Simulation summary

crystal  system  theory  Zr-F distance (bond that the reaction breaks) [Å]  Zr-F Mayer bond order (bond that the reaction breaks)  Si-H distance (bond that the reaction breaks) [Å]  Si-H Mayer bond order (bond that the reaction breaks)  Zr-H distance (bond that the reaction forms) [Å]  Zr-H Mayer bond order (bond that the reaction forms)
exit-channel complex of the gas-phase ZrH2F2 + SiH4 → ZrH3F + SiH3F ligand exchange  singlet  ωB97X-D3(BJ)  2.32  0.20  2.63  0.06  1.87  0.88